Computed values

r2SCAN predicts that Ba3MgTa2O9 [P63/mmc] has a theoretical band gap of 4.1 eV.